DFT results

Formula  Space group  System  Method  Theoretical band gap [eV]
C6H8N2O2  P21/c  at 1.5 GPa  HSE12s  3.1
LuF₃  P6₃/m, #176  fixed NpF₃ cell  HSEsol  8.8
C₃H₆N₈O₆  P-1, #2  external pressure of 1 GPa  rVV10  1.5
GaAlB₂As₄  Ima2, #46  -  hybrid DFT (HSE06)  1.2